DFT results

r2SCAN+rVV10 gives KAg₂P (Fddd) a heat of formation of -0.10 eV atom⁻¹.